First-principles data

According to GGA-PBEsol, Sn₂GeSeS₂ [Cm] (remark: doubtful: the cell and its end members may not have kept one structure) has an excess enthalpy over a mechanical mixture of P3m1 Sn₂GeSe₃ and P3m1 Sn₂GeS₃ of 4.044 meV per atom.